Computed values

At the r²SCAN+D4 level, AgHgAlSe₃ (#20) shows a formation energy of -0.6 eV/atom. At the r2SCAN meta-GGA level, praseodymium(III) hydride (#139) shows a formation energy of -0.6 eV/atom. According to HSE06 hybrid DFT, RbCuS (#63) has a formation energy of -0.9 eV/atom. According to DFT (PBE), NaLiBa2Sb2 (Pmmn) has a formation energy of -0.9 eV/atom. At the r2SCAN meta-GGA level, PaRu₂P₂ (#164) shows a formation energy of -0.9 eV/atom. At the r2SCAN meta-GGA level, CaCu₂Si₂ (#139) shows a formation energy of -0.4 eV/atom. At the r2SCAN meta-GGA level, LiBeP (#129) shows a formation energy of -0.7 eV/atom. At the r2SCAN meta-GGA level, Ni₅GaSb (#123) shows a formation energy of -0.2 eV/atom. According to r2SCAN meta-GGA, beta-VO(PO4) (Pnma) has a formation energy of -2.4 eV/atom. Experiment gives VO(PO4) (phase not stated) a formation enthalpy of -1658.5 kJ/mol (298 K). At the r²SCAN+rVV10 level, MAX-phase Zr₂InN shows a formation energy of -1.3 eV/atom. According to r2SCAN meta-GGA, PbLa₃BiO₄(SO₄)S₂ (#9) has a formation energy of -2.4 eV/atom. At the r2SCAN meta-GGA level, EuAl₂O(BO₃)₂ (#155) shows a formation energy of -3.0 eV/atom.